With HSE06 on r2SCAN geometries, we obtain for an O atom (neighbours Ga at 1.86 Å (which has 4 O), In at 2.22 Å (4 O), In at 2.25 Å (6 O); 2.78 Å from the defect) at an O vacancy (charge +1; the missing O was bonded to 2 In and 2 Zn; nearest metals In at 2.1 Å, Zn at 2.4 Å, In at 2.4 Å, Zn at 2.8 Å and Zn at 3.8 Å) in glassy InGaZnO4 (remark: a learned potential made the glass; it may ionize in a larger cell; this form is never the stable one in HSE06) an atomic s spin population ρs in the PAW sphere of 0.016 electrons and a l = 1 projected spin population in the atom's PAW augmentation sphere of 0.041 electrons.